Calculated properties

[r2SCAN+rVV10] monoclinic CoNi3GeSi3 (space group Pm, No. 6): electronic DOS in a window of about ±0.4 eV centered on the Fermi energy = 0.279 states/eV per atom
[PBE0@PBE] monoclinic LaTaO4 (space group C2/c, No. 15), (010) surface, t_film = 5.7 Å: ionization potential (IP) = 8.41 eV